DFT results

With a calculation of effective masses (r²SCAN on HSE06's structure, without spin-orbit coupling), we obtain for YZr2TaO8 [P2/c] a magnitude of the exchange splitting of the valence band edge of 0.00 eV.
Calculations on Pb2InTaO6 [R3] with a calculation of effective masses (r²SCAN on HSE06's structure, without spin-orbit coupling) yield a magnitude of the exchange splitting of the valence band edge of 0.00 eV.